Computed values

interstitial H near the Si(111)/SiO2 interface, 0.1 Å deep in the amorphous SiO2 measured from interface #2, number of Si bonds 2 for charge +1 e and 1 for charge -1 e; HSE06 (remark: one site in one model; this method missed its lab check); isotropic hyperfine coupling constant A_iso of the 29Si nucleus with the most spin density, charge state 0: -242.5 MHz
a C vacancy near the interface of SiO2 on the polar faces of 4H-SiC, 3.1 Å into the 4H-SiC from interface 2, the C face, (000-1), of 4H-SiC against SiO2, at a site bonded to 4 Si; HSE06 (remark: one site in one model; this method missed its lab check); isotropic hyperfine coupling constant A_iso of the 29Si nucleus with the most spin density, charge state +1: -290.9 MHz